DFT results

- low-density a-InGaZnO4 (ρ = 5.24 g/cm³), Ga atom (with a share of the trapped electrons; neighbours O at 1.86, 1.89 and 1.90 Å; nearest metal In at 2.64 Å; 4.2 Å from the defect) at interstitial H (charge -1; as a hydroxyl; nearest metals Zn at 2.5 Å, Ga at 2.5 Å, In at 2.6 Å, In at 2.7 Å and Zn at 3.0 Å): HSE06 on r2SCAN geometries (remark: such values missed their lab check; a learned potential made the glass; metals trap two of the electrons, and in HSE06 such forms are almost never as stable as charge +1; includes a lasting rearrangement of the glass) ⁷¹Ga QCC (C_Q) 15.2 MHz, asymmetry parameter η of the electric field gradient tensor 0.71